Calculated properties

1. Li₄MgP₂ (space group R3m): PBEsol, quasi-harmonic to first order mean linear thermal expansion at 300 K by PBEsol 24.4 10⁻⁶/K, mean Grüneisen parameter at 300 K by PBEsol 1.47, thermal pressure coefficient at 300 K by PBEsol 3.40 MPa/K
2. 6R-CaGe₂: r²SCAN (remark: only rough, in a semimetal) ratio of the second-greatest to the greatest of the three principal plasma energies 1
3. YBi₂Te (space group Cmcm): r2SCAN, from the optical spectrum plasma energy of the free electrons 4.02 eV
4. Ba₂InO₃Cl (space group P4/nmm): r2SCAN+rVV10 volume 19.0 Å³/atom
5. KBi3O6 (space group R3): r2SCANh calculated band gap 1.91 eV
6. NaSrBr₃ (space group P6₃mc): GGA-PBEsol calculated band gap 4.10 eV
7. Ca₃PtO₄ (space group Immm): r2SCAN+rVV10 density 5.95 g/cm³, energy above competing phases 37 meV/atom, cohesive energy 5.62 eV/atom
8. Na₃La₃Sn₂Se₈ (space group C2): a calculation of effective masses (r2SCAN on HSE06's structure, without spin-orbit coupling) mean hole mass 0.26 mₑ, density-of-states mass of the electrons 0.61 mₑ, electron mass in the lightest direction 0.22 mₑ, electron mass in the heaviest direction 4.23 mₑ, electrons' distance to the next band at their edge 0.17 eV, density-of-states mass of the holes 0.87 mₑ
9. ThPaAl4 (space group F-43m): GGA-PBEsol phonon-limited resistivity at 300 K along the best direction 43.11 μΩ cm, ratio of the highest to the lowest resistivity by direction 1.00, phonon-limited resistivity at 77 K by Ziman's formula 8.69 μΩ cm, rise of the phonon-limited resistivity with temperature at 300 K 0.35 % per K, Drude lifetime of the electrons at 300 K 7.9 fs, plasma energy in PBEsol 3.78 eV
10. LuIn6P7S28 (space group I-4): HSE calculated band gap 3.11 eV
11. OsS₂ (space group Pnnm): HSE calculated band gap 0.84 eV; vs measured: OsS2 (Pa-3): optical gap 2.0 eV (300 K, direct)
12. Y3GaC (space group Pm-3m): r²SCAN formation energy -0.60 eV/atom